DFT results

compound  symmetry  system  method  remark  result
β-gallium oxide  C2/m, No. 12  complex formed by a vacant Ga site and Ga-site Hf, 4-fold O-coordinated Ga site (mean distance 1.84 Å) and 4-fold O-coordinated Ga site (mean distance 1.84 Å), total magnetic moment 1 μB for q = -1 and 0 μB for q = -2, metastable configuration for q = -1  HISS  it has rearranged away from the named sites; one charge is never the lowest (negative U)  generalized coordinate change ΔQ, charge states -1/-2 2.76 amu^½ Å; maximum ionic displacement between the -1 and -2 charge states 0.15 Å
the second transition state in the aqueous cleavage of the Si-O bond of SiF3-OSi(NH2)3 (a cluster model of silicon oxynitride) by H3PO4  -  3 further explicit waters, etchant at 1 mol/L, associative path; at this point: Si-O forms  B3LYP-D4/C-PCM  -  Si(central)–O(leaving) bond length 1.677 Å; imaginary frequency (absolute value) 88 cm-1; incipient Si–O bond length 2.942 Å; bond angle between the attacking and departing groups 180 degrees